Task: estimate the r²SCAN result for an O atom (bonded to 1 In and 2 Ga; 2.70 Å from the defect) at an O vacancy holding one H (charge +1; as H on metal; the missing O was bonded to 1 In and 2 Ga; nearest metals Ga at 1.7 Å, Ga at 1.8 Å, In at 2.6 Å, Ga at 3.3 Å and In at 3.7 Å) in amorphous In-Ga oxide (In:Ga = 1:5) (remark: not checked against measurements; a learned potential made the glass; without the cell's charged background, about 0.2 eV higher per unit of positive charge; with the core hole its sign may differ).
Answer: initial-state oxygen 1s core-electron binding energy minus its mean value in the film without defects -0.44 eV and O 1s BE shift (initial state only, same atom, defective minus pristine) -0.01 eV